Calculated properties

dielectric-dependent range-separated hybrid r2SCAN gives the Cl-adatom defect on free-standing monolayer GeS in the puckered phase (remark: such values missed their lab check) an ε(+/-) − Ev of 1.55 eV, an Ec − ε(+/-) of 1.91 eV and an absolute (+1/-1) transition level (vacuum level = 0) of -4.59 eV.
PBEsol on r2SCAN geometries predicts that an extra Ru atom in amorphous Zr2Al2O7 (mean over cells' lowest sites) (remark: not checked against measurements; a learned potential made the glass) has an ε(4+/3+) − Ev of 0.79 eV, an ε(3+/2+) − Ev of 1.59 eV, an ε(2+/0) − Ev of 2.04 eV and an ε(0/-) − Ev of 3.62 eV.
DD-r2SCAN gives a vacancy on the hafnium sublattice in hafnium(IV) silicate (HfSiO4) in I41/amd (spin state with total moment 1 μB for defect charge +1 and 0 μB for defect charge 0) an ε(+/0) − Ev of 1.80 eV and an Ec − ε(+/0) of 6.79 eV.
r2SCAN with HSE06 band edges + a polaron self-interaction correction predicts that calcium substituting for gallium in beta-gallium sesquioxide (4i lattice site, nearest-neighbour shell of 6 O atoms, mean separation 2.00 Å) (remark: the host's gap may be too narrow; this method missed its lab check) has an ε(0/-) − Ev of 1.24 eV and an Ec − ε(0/-) of 2.96 eV.
HSE06 hybrid DFT predicts that iridium substituting for silicon in 4H-carborundum in P63mc (2b site, CN = 4 (C), d_avg = 1.89 Å) (remark: spin-orbit coupling matters here, and is left out; less sure for a partly filled d or f shell; the host's gap may be too narrow) has an ε(+/0) − Ev of 1.76 eV, an Ec − ε(+/0) of 1.38 eV, an ε(0/-) − Ev of 2.33 eV, an Ec − ε(0/-) of 0.81 eV, an ε(-/2-) − Ev of 2.77 eV and an Ec − ε(-/2-) of 0.37 eV.
r2SCAN+rVV10 + spin-orbit coupling predicts that Pt on Mo's site in free-standing monolayer 2H-MoS2 (remark: such values missed their lab check) has an ε(2+/+) − Ev of -0.69 eV, an Ec − ε(2+/+) of 2.42 eV, an absolute (+2/+1) transition level (vacuum level = 0) of -6.81 eV, an ε(-/2-) − Ev of 2.27 eV, an Ec − ε(-/2-) of -0.55 eV and an absolute (-1/-2) transition level (vacuum level = 0) of -3.85 eV.
r2SCAN with HSE06 band edges gives arsenic substituting for aluminum in cubic aluminum monophosphide an ε(2+/+) − Ev of 0.88 eV, an Ec − ε(2+/+) of 1.40 eV, an ε(+/0) − Ev of 1.42 eV and an Ec − ε(+/0) of 0.86 eV.
r2SCAN meta-GGA gives interstitial O in amorphous In-Ga-Zn-O with an In:Ga:Zn atomic ratio of 1:2:1 (O_a–O_b peroxo species when q = 0, r(O_a–Zn) = 2.03 Å, r(O_a–In) = 2.17 Å, r(O_b–In) = 2.18, 2.25, 2.52 Å) (remark: a learned potential made the glass; not checked against measurements, and a related check on crystals missed; one site in one model) an ε(0/2-) − Ev of 0.36 eV.
DD-RSH-CAM predicts that interstitial carbon in ordered Ga0.125Al0.875N in Cm (alloy with ordered site occupancies) (remark: a lower state may be missing; this method missed its lab check) has an ε(4+/2+) − Ev of 1.38 eV, an Ec − ε(4+/2+) of 4.61 eV, an ε(2+/+) − Ev of 2.66 eV, an Ec − ε(2+/+) of 3.33 eV, an ε(+/0) − Ev of 3.46 eV and an Ec − ε(+/0) of 2.53 eV.
r2SCAN meta-GGA gives nitrogen substituting for oxygen in amorphous InGaZnO4 with a low density of 5.24 g/cm³ (on a host O site, original nearest neighbours Ga (1.86 Å), Ga (1.88 Å) and Zn (2.04 Å)) (remark: a learned potential made the glass; not checked against measurements, and a related check on crystals missed; one site in one model) an ε(+/-) − Ev of 0.80 eV.
r2SCAN+rVV10 + spin-orbit coupling predicts that O2 on Se's site in free-standing monolayer 1T-ZrSe2 (remark: the same atoms are lower as another defect; such values missed their lab check) has an ε(2+/0) − Ev of -0.84 eV, an Ec − ε(2+/0) of 1.53 eV, an absolute (+2/0) transition level (vacuum level = 0) of -6.68 eV, an ε(0/2-) − Ev of 0.31 eV, an Ec − ε(0/2-) of 0.38 eV and an absolute (0/-2) transition level (vacuum level = 0) of -5.52 eV.
r2SCAN with HSE06 band edges gives interstitial Mo in cubic Y2O3 in Ia-3 (remark: a lower state may be missing; less sure for a partly filled d or f shell; a charge may not be stable; the host's gap may be too narrow) an ε(2+/+) − Ev of 3.15 eV and an Ec − ε(2+/+) of 2.50 eV.
DD-PBE0 on r2SCAN geometries gives a single interstitial Ru atom in a-Ga2O3 (ground-state site in each structural model, averaged over models) (remark: not checked against measurements; a learned potential made the glass) an ε(4+/3+) − Ev of 1.77 eV.
HSE06 hybrid DFT gives a vacancy of Pd in free-standing monolayer PdSe2 (pentagonal) (remark: such values missed their lab check) an ε(+/0) − Ev of -0.15 eV, an Ec − ε(+/0) of 2.36 eV, an absolute (+1/0) transition level (vacuum level = 0) of -6.13 eV, an ε(0/-) − Ev of 1.23 eV, an Ec − ε(0/-) of 0.98 eV and an absolute (0/-1) transition level (vacuum level = 0) of -4.74 eV.
HSE06 hybrid DFT predicts that interstitial H in Cu2O in Pn-3m (in its lowest form at each charge) (remark: not checked against measurements) has an ε(+/0) − Ev of 0.78 eV, a pressure coefficient of the energy separation from the VBM up to the (+1/0) level of -46 meV/GPa and a d(EC − ET)/dp, +1/0 level of 70 meV/GPa.
r2SCAN+rVV10 predicts that an adatom of Na on free-standing monolayer 1T-PtSe2 (remark: depends on the cell's size; such values missed their lab check) has an ε(+/0) − Ev of 1.12 eV, an Ec − ε(+/0) of 0.46 eV, an absolute (+1/0) transition level (vacuum level = 0) of -4.83 eV, an ε(0/-) − Ev of 1.85 eV, an Ec − ε(0/-) of -0.28 eV and an absolute (0/-1) transition level (vacuum level = 0) of -4.10 eV.
r2SCAN with HSE06 band edges predicts that Au on Hf's site in HfZrO4 in P-1 (an ordered alloy) (remark: spin-orbit coupling matters here, and is left out; less sure for a partly filled d or f shell; the host's gap may be too narrow) has an ε(+/-) − Ev of 1.47 eV and an Ec − ε(+/-) of 3.91 eV.
r2SCAN with HSE06 band edges predicts that bismuth substituting for aluminum in wurtzite aluminium nitride in P63mc (remark: spin-orbit coupling matters here, and is left out; a charge may not be stable; the host's gap may be too narrow) has an ε(0/-) − Ev of 4.94 eV, an Ec − ε(0/-) of 0.66 eV, an ε(-/2-) − Ev of 5.15 eV and an Ec − ε(-/2-) of 0.44 eV.
DD-RSH-CAM gives Cd on C's site in C in Fd-3m (remark: not converged with the cell's size) an ε(-/2-) − Ev of 3.68 eV and an Ec − ε(-/2-) of 1.88 eV.
DD-RSH-CAM predicts that silicon substituting for cadmium in hexagonal cadmium monosulfide has an ε(2+/0) − Ev of 2.67 eV and an Ec − ε(2+/0) of 0.14 eV.
Experimentally, Si (Fd-3m) has a defect level below the conduction band of 0.21 eV (for Sc, donor, interstitial, DLTS). DD-r2SCAN gives interstitial Sc in diamond cubic Si in Fd-3m (net spin 2 μB at charge +1 and 3 μB at charge 0) (remark: the spin is unsure) an ε(+/0) − Ev of 0.87 eV and an Ec − ε(+/0) of 0.28 eV.
r2SCAN with HSE06 band edges gives interstitial molybdenum in baddeleyite-type hafnium(IV) oxide (remark: a lower state may be missing; less sure for a partly filled d or f shell; an unsure finite-size correction; the host's gap may be too narrow) an ε(5+/4+) − Ev of 1.37 eV, an Ec − ε(5+/4+) of 4.31 eV, an ε(4+/3+) − Ev of 1.95 eV, an Ec − ε(4+/3+) of 3.73 eV, an ε(3+/2+) − Ev of 2.70 eV and an Ec − ε(3+/2+) of 2.98 eV.
HSE06 on r2SCAN geometries gives a single interstitial Zn atom in a-Si4O5N2 (ground-state site in each structural model, averaged over models) (remark: not checked against measurements; a learned potential made the glass; charge or spin leaves the guest in some cells) an ε(2+/+) − Ev of 2.04 eV and an ε(+/0) − Ev of 2.17 eV.
DD-r2SCAN gives hafnium substituting for lanthanum in hexagonal lanthanum sesquioxide in P-3m1 (ground-state configuration in each charge state) (remark: not checked against measurements) an ε(+/-) − Ev of 5.41 eV, a pressure coefficient of the energy separation from the VBM up to the (+1/-1) level of 0 meV/GPa and a d(EC − ET)/dp, +1/-1 level of 3 meV/GPa.
r2SCAN with HSE06 band edges + a hydrogenic model with r2SCAN's band mass gives oxygen substituting for nitrogen in anosovite-type tritantalum pentanitride (occupying 8f with 3 Ta neighbours at an average 2.01 Å) (remark: this method missed its lab check) an ε(+/0) − Ev of 2.27 eV and an Ec − ε(+/0) of 0.00 eV.
DD-RSH-CAM gives Mo on Si's site in GeSi3 in P-4m2 (an ordered alloy, on the 1c site with 4 Si neighbours at a mean 2.36 Å) (remark: less sure for a partly filled d or f shell; a charge may not be stable; this method missed its lab check) an ε(0/-) − Ev of 0.89 eV and an Ec − ε(0/-) of 0.00 eV.
HSE06 hybrid DFT predicts that silver substituting for gallium in wurtzite gallium mononitride in P63mc (remark: less sure for a partly filled d or f shell; the host's gap may be too narrow) has an ε(+/0) − Ev of 0.69 eV, an Ec − ε(+/0) of 2.52 eV, an ε(0/-) − Ev of 1.23 eV, an Ec − ε(0/-) of 1.99 eV, an ε(-/2-) − Ev of 1.83 eV and an Ec − ε(-/2-) of 1.38 eV.
HSE06 hybrid DFT gives Ti on W's site in free-standing monolayer 2H-WS2 (remark: depends on the cell's size; such values missed their lab check) an ε(+/0) − Ev of -0.09 eV, an Ec − ε(+/0) of 2.45 eV and an absolute (+1/0) transition level (vacuum level = 0) of -6.20 eV.
HSE06 hybrid DFT gives tungsten substituting for tantalum in B-ditantalum pentoxide in C2/c (remark: spin-orbit coupling matters here, and is left out; less sure for a partly filled d or f shell; a charge may not be stable; the host's gap is unsure) an ε(0/-) − Ev of 4.16 eV, an Ec − ε(0/-) of 0.60 eV, an ε(-/2-) − Ev of 4.38 eV, an Ec − ε(-/2-) of 0.38 eV, an ε(2-/3-) − Ev of 4.68 eV and an Ec − ε(2-/3-) of 0.08 eV.
HSE06 hybrid DFT gives Te_S defect in a free-standing 1T-HfS2 monolayer (remark: depends on the cell's size; one charge is never the lowest in HSE06 (negative U); such values missed their lab check) an ε(+/0) − Ev of 0.16 eV, an Ec − ε(+/0) of 2.02 eV and an absolute (+1/0) transition level (vacuum level = 0) of -6.89 eV.
HSE06 hybrid DFT predicts that a substitutional fluorine atom in diamond-cubic germanium (remark: an unsure finite-size correction; spin-orbit coupling matters here, and is left out; a charge may not be stable; this method missed its lab check) has an ε(+/0) − Ev of 0.03 eV and an Ec − ε(+/0) of 0.73 eV.
r2SCAN+rVV10 + spin-orbit coupling predicts that Au_S defect in a free-standing 1T-SnS2 monolayer (remark: such values missed their lab check) has an ε(+/0) − Ev of 1.58 eV, an Ec − ε(+/0) of 0.37 eV and an absolute (+1/0) transition level (vacuum level = 0) of -5.53 eV.